Calculated properties

* single Cu adatom at an A-type step on Cu(111) with Si in every other edge site: transition-state theory on RPBE with r²SCAN+rVV10's prefactor (remark: the same calculation in r2SCAN+rVV10 missed its lab check on barriers; the added element's arrangement is assumed; only a scale, as the barrier is under 3 kT) hop frequency per pathway on the terrace at 100 °C 1.6e+11 s⁻¹, hop frequency per pathway on the terrace at 250 °C 3.3e+11 s⁻¹, hop frequency per pathway on the terrace at 400 °C 4.9e+11 s⁻¹
* a single Rh adatom at an A step (with a square microfacet), with In in every second site of its edge, of Rh(111): transition-state theory on PBEsol (remark: the same calculation in r2SCAN+rVV10 missed its lab check on barriers; the added element's arrangement is assumed; only a scale, as the barrier is under 3 kT) hop frequency per pathway on the terrace at 400 °C 1.4e+11 s⁻¹
* a single Ru adatom at a B step (with a triangular microfacet), with Zn in every third site of its edge, of Ru(0001): transition-state theory on RPBE with PBEsol's prefactor (remark: the same calculation in r2SCAN+rVV10 missed its lab check on barriers; functionals disagree on its spin; the added element's arrangement is assumed) hop frequency per pathway on the terrace at 25 °C 0.30 s⁻¹, hop frequency per pathway on the terrace at 100 °C 130 s⁻¹, hop frequency per pathway on the terrace at 250 °C 120000 s⁻¹, hop frequency per pathway on the terrace at 400 °C 5.6e+06 s⁻¹
* single molybdenum adatom at the B-type step edge, with its triangular microfacet, on iridium (111): transition-state theory on PBEsol with r²SCAN+rVV10's prefactor (remark: the same calculation in r2SCAN+rVV10 missed its lab check on barriers) hop frequency per pathway on the terrace at 25 °C 500 s⁻¹, hop frequency per pathway on the terrace at 100 °C 48000 s⁻¹, hop frequency per pathway on the terrace at 250 °C 8.8e+06 s⁻¹, hop frequency per pathway on the terrace at 400 °C 1.6e+08 s⁻¹